With r2SCAN+rVV10, we obtain for a shorted metal-ferroelectric-metal structure of Pca2_1 Hf0.5Zr0.5O2(001) with Mo(110) as top and bottom electrodes (8 cation planes thick, ordered alloy, bcc Mo strained to fit the film, abrupt single-domain model, polarization counted from cubic fluorite, polarized from bottom to top, with one added H atom between cation planes 2 and 3 from the bottom, one per 79 Å², neutral cell) (remark: not checked against measurements) a distance from the added H to the nearest O (after relaxation) of 0.98 Å and a distance from the added H to the nearest Hf (after relaxation) of 2.32 Å.